## Mg2TiO3 [P31m], spin polarisation off
r2SCAN+U results
energy of formation: -2.80 eV per atom